NbWS2Se2 (P-6m2, No. 187)
functional: PBEsol
remark: doubtful
density of states within about 0.4 eV of the Fermi energy: 0.395 states/eV per atom

Cd2SSe (P4/nmm, No. 129), Cl replacing S, 1 out of 8
functional: r2SCAN+rVV10
density of states within about 0.4 eV of the Fermi energy: 0.061 states/eV per atom

TiV3O8 (P2/m, No. 10), Sc replacing vanadium (site 2 of 2), 8.33% Sc-doped
functional: r2SCAN
density of states within about 0.4 eV of the Fermi energy: 0.352 states/eV per atom
spin polarisation of the electronic states near the Fermi level: 99.54 %
cell spin magnetic moment: 10 μB
highest spin magnetic moment among all atomic sites: 0.939 μB

Li9Al4 (P-1, No. 2), Hg replacing Al (site 1 of 2), 1 out of 8
functional: r2SCAN
density of states within about 0.4 eV of the Fermi energy: 0.264 states/eV per atom

HfN (P6_3/mmc, No. 194), Zr replacing Hf, -3% equibiaxial strain parallel to (0001), Zr doping level 25%
functional: PW91
density of states within about 0.4 eV of the Fermi energy: 0.293 states/eV per atom

Hf2ZrTi2N5 (Imm2, No. 44), C replacing N (site 4 of 5), 20% C-doped
functional: PBE
density of states within about 0.4 eV of the Fermi energy: 0.355 states/eV per atom

SnSi2Ge3 (P3m1), Al substituting for Sn, 1 in 4
functional: optB88-vdW
density of states within about 0.4 eV of the Fermi energy: 0.117 states/eV per atom

LiHg3 (P6_3/mmc, No. 194), Ag replacing Li, 1 out of 6
functional: PBEsol
density of states within about 0.4 eV of the Fermi energy: 0.251 states/eV per atom

Ga3NPAs (Cm, No. 8)
functional: PBEsol
density of states within about 0.4 eV of the Fermi energy: 0.033 states/eV per atom

Nb4FeSi (P4/mcc, No. 124)
functional: PBE
density of states within about 0.4 eV of the Fermi energy: 1.043 states/eV per atom

Ti2P (P31m, No. 157), Se replacing P (site 2 of 2), 1 out of 9
functional: PBE
remark: doubtful
density of states within about 0.4 eV of the Fermi energy: 0.798 states/eV per atom

NiAs-type NiTe(11-20) surface (P6_3/mmc, No. 194), thickness t = 7.9 Å
functional: PBEsol
density of states within about 0.4 eV of the Fermi energy: 0.677 states/eV per atom

InGaPSb (R3m), neutral In interstitial, 28-atom cell
functional: LDA
density of states within about 0.4 eV of the Fermi energy: 0.169 states/eV per atom

LiCaCu4 (Cmmm, No. 65), Zr replacing Ca, doped with 25% Zr, biaxially strained by +0.5% in the (100) plane ({11-20} in parent hexagonal indices)
functional: LDA
density of states within about 0.4 eV of the Fermi energy: 0.486 states/eV per atom

PtNiAl3 (Cm, No. 8), at a (11-20) biaxial strain of -0.5%
functional: r2SCAN
density of states within about 0.4 eV of the Fermi energy: 0.218 states/eV per atom

Ti5Al2C3 MAX phase
functional: LAK
density of states within about 0.4 eV of the Fermi energy: 0.311 states/eV per atom

Ru2GeSi (P4/mmm, No. 123), Al replacing Ge, 1 out of 8
functional: PBEsol
density of states within about 0.4 eV of the Fermi energy: 0.191 states/eV per atom

cubic Laves phase NaAu2, Pt replacing Au, 6.25% Pt-doped
functional: r2SCAN
remark: doubtful
density of states within about 0.4 eV of the Fermi energy: 0.261 states/eV per atom

Ta2WCo9 (R3m)
functional: RPBE
density of states within about 0.4 eV of the Fermi energy: 0.932 states/eV per atom

geversite (PtSb2), neutral Pt-on-Sb antisite defect, 24 atoms per supercell
functional: r2SCAN+rVV10
density of states within about 0.4 eV of the Fermi energy: 0.223 states/eV per atom

MnCoBi2Sb2 (Pm, No. 6)
functional: PBE
density of states within about 0.4 eV of the Fermi energy: 0.599 states/eV per atom
spin polarisation of the electronic states near the Fermi level: -22.01 %
highest spin magnetic moment among all atomic sites: 2.752 μB

CoNi3Si8 (Pm-3m, No. 221)
functional: r2SCAN
density of states within about 0.4 eV of the Fermi energy: 0.159 states/eV per atom

RbTiPBr2 (P-6m2, No. 187), neutral Br-on-P antisite defect, 35 atoms per supercell
functional: r2SCAN
density of states within about 0.4 eV of the Fermi energy: 0.222 states/eV per atom

Hf5NbC6 (P-3m1, No. 164), Ta replacing Nb, 1 out of 4
functional: PBEsol
density of states within about 0.4 eV of the Fermi energy: 0.208 states/eV per atom

MgRh6As4 (P-6m2, No. 187)
functional: PBE
density of states within about 0.4 eV of the Fermi energy: 0.468 states/eV per atom

Hf2CN (R-3m, No. 166)
functional: rev-vdW-DF2
density of states within about 0.4 eV of the Fermi energy: 0.213 states/eV per atom

Pb2Ge5Si5 (P3m1, No. 156), neutral vacant Ge site (site 3 of 5), 36 atoms per supercell
functional: TPSS
density of states within about 0.4 eV of the Fermi energy: 0.229 states/eV per atom

InAlAs2 (P-3m1)
functional: WC
density of states within about 0.4 eV of the Fermi energy: 0.386 states/eV per atom

GaAlPSb (R3m, No. 160), Ge replacing Al, 1 out of 7
functional: PBE
remark: doubtful
density of states within about 0.4 eV of the Fermi energy: 0.135 states/eV per atom

β-AlNi, Ge replacing Al, 1 out of 16
functional: r2SCAN
density of states within about 0.4 eV of the Fermi energy: 0.420 states/eV per atom

1T-TiSe2, neutral Li interstitial, (0001)-oriented, in-plane biaxial strain of -3.6%, supercell size 27 atoms
functional: rev-vdW-DF2
density of states within about 0.4 eV of the Fermi energy: 0.359 states/eV per atom

Ni2GeSi (Pmm2, No. 25), neutral H interstitial, 32 atoms per supercell
functional: PW91
density of states within about 0.4 eV of the Fermi energy: 0.451 states/eV per atom